At the GGA-PBEsol level, CdNbPt2 (space group P4/mmm, tetragonal) shows a lowest optical phonon at the zone centre (negative if imaginary) of 86.89 cm⁻¹.
According to PET-MAD-S 1.6 (machine-learned potential), B2PAs (space group P-4m2, tetragonal) has a mean lattice thermal conductivity at 300 K of 362.1 W/(m K), a lattice thermal conductivity across the c axis at 300 K of 388.6 W/(m K), a lattice thermal conductivity along the c axis at 300 K of 309.1 W/(m K) and a mean lattice thermal conductivity at 300 K with a single isotope of each element of 381.8 W/(m K).
According to r²SCAN, TiNiGe (space group Pnma, orthorhombic) (+1% uniaxial strain along [010]) (remark: without LO-TO splitting) has a highest zone-center phonon frequency of 309 cm-1.
According to HSE, CaZnP (space group C2/m) (+3% uniaxial strain along [010]) has a calculated smallest direct gap of 1.208 eV, an energy relative to the unstrained cell of 4.444 meV/atom and a uniaxial stress, positive in tension of 2.123 GPa.
At the SCAN+rVV10 level, MgZn2S2Se (space group Imm2, orthorhombic) shows a hole mass (harmonic mean over directions) of 0.493 m_e.
According to rev-vdW-DF2, linzhiite (iron disilicide) has a lowest optical phonon at the zone centre (negative if imaginary) of 220.4 cm⁻¹.
According to r²SCAN, RhCu (space group R-3m, rhombohedral) has a phonon-limited resistivity at 300 K of 9.9 μΩ cm.
According to optPBE-vdW, Rb2Li4PSb (space group Pmm2, orthorhombic) has a lowest optical phonon at the zone centre (negative if imaginary) of 39.38 cm⁻¹.